beta-Si3N4 [P6_3/m], C_N-V_N complex, first N site 3-coordinate by Si, mean 1.73 Å, second N site 3-coordinate by Si, mean 1.74 Å, spin-only moments 1 μB (charge -1) and 0 μB (charge -2), charge -2 in a higher-lying local minimum by HISS + one-dimensional multiphonon theory with HSE06 coupling (remark: the pair isn't bound at some charges; depends on where the coupling is taken; such values missed their lab check badly, and real capture can be far faster) -> direct multiphonon capture cross-section at 300 K (electron capture at charge -1) 6.2e-20 cm²
zinc-blende SiC, Be_Si defect, spin state with total moment 1 μB for defect charge -1 and 0 μB for defect charge -2 by DD-r²SCAN + one-dimensional multiphonon theory with HSE06 coupling (remark: from an extrapolated curve; other routes probably dominate; such values missed their lab check badly, and real capture can be far faster) -> direct multiphonon capture cross-section at 300 K (hole capture at charge -2) 1.6e-15 cm²
wurtzite AlN [P6_3mc], Cr_Al defect, spin state with total moment 3 μB for defect charge 0 and 4 μB for defect charge -1 by HSE06 + one-dimensional multiphonon theory (remark: such values missed their lab check badly, and real capture can be far faster) -> direct multiphonon capture cross-section at 300 K (electron capture at charge 0) 3.7e-20 cm², direct multiphonon capture cross-section at 150 K (electron capture at charge 0) 3.7e-20 cm², direct multiphonon capture cross-section at 450 K (electron capture at charge 0) 5.7e-20 cm², direct multiphonon capture coefficient at 300 K (electron capture at charge 0) 7.9e-13 cm³/s, activation energy of the capture cross-section near 300 K (electron capture at charge 0) 0.02 eV
monoclinic HfO2 [P21/c], Ti on Hf's site next to interstitial Li, net spin 0 μB at charge +1 and 1 μB at charge 0 by r²SCAN + one-dimensional multiphonon theory with HSE06 coupling (remark: from an extrapolated curve; other routes probably dominate; depends on where the coupling is taken; such values missed their lab check badly, and real capture can be far faster) -> direct multiphonon capture cross-section at 300 K (electron capture at charge +1) 1.8e-15 cm²
InGaZnO4 (indium gallium zinc oxide) [P2/m], Al_Ga-F_i complex, cation-ordered structure, total magnetic moment 2 μB for q = +1 and 1 μB for q = 0 by HISS + one-dimensional multiphonon theory with HSE06 coupling (remark: the same atoms are lower as another defect; from an extrapolated curve; other routes probably dominate; such values missed their lab check badly, and real capture can be far faster) -> direct multiphonon capture cross-section at 300 K (electron capture at charge +1) 2.7e-21 cm²